Crystal & Space group & Case & Theory & Remark & Result & expt. \\
\hline
(11$\bar{2}$0)-oriented wurtzite MgO surface & - & 5.0 Å thin film & HSE06+D3(BJ) & - & theoretical band-gap energy 4.2 eV & bulk MgO (Fm-3m): band gap = 7.8 eV (direct) \\
ordered Hf$_{0.5}$Zr$_{0.5}$SiO$_{4}$ & I$\bar{4}$m2, #119 & neutral O vacancy (V$_\text{O}$) (site 2 of 2), 36-site supercell, all Δμ = 0 relative to the elemental phases & GGA-PBE & - & formation energy E$_{f}$ 5.6 eV & - \\
(11$\bar{2}$0)-oriented TaW$_{2}$MoN$_{4}$ surface & P3m1, #156 & 5.7 Å thin film & r²SCAN & - & E$_{vac}$ − E$_{F}$ 4.3 eV & - \\
Zr$_{2}$InC MAX phase & P6$_{3}$/mmc, #194 & neutral Zr self-interstitial (Zr$_\text{i}$), 32-atom supercell & r²SCAN & - & electronic DOS in a window of about ±0.4 eV centered on the Fermi energy 0.403 states/eV per atom & - \\
SnS$_{2}$ & Fd$\bar{3}$m, #227 & - & PW91 & - & theoretical band-gap energy 1.2 eV & SnS2 (CdI2 type, P-3m1): band gap = 2.22 eV (single crystal, 300 K, indirect, allowed transitions, optical absorption) \\
ordered BiSbSe$_{1.5}$Te$_{1.5}$ & - & neutral Te-on-Se antisite defect (Te$_\text{Se}$) (next to 1 Bi and 2 Sb) in a sheet, 20-atom supercell & HSE06@PBE & doubtful & electron affinity (EA) 4.6 eV & - \\
ordered Hf$_{0.2}$Ti$_{0.8}$N & R$\bar{3}$m, #166 & neutral N vacancy (V$_\text{N}$) (site 2 of 3), 40-site supercell, all Δμ = 0 relative to the elemental phases & GGA-PBEsol & - & formation energy E$_{f}$ 3.0 eV & - \\
OsRuAs$_{4}$ & P2/m, #10 & neutral As vacancy (V$_\text{As}$) (next to 1 As, 2 Os and 1 Ru), 24-site supercell, all Δμ = 0 relative to the elemental phases & SCAN & doubtful: it includes the strain energy of another functional's geometry & formation energy E$_{f}$ 3.7 eV & - \\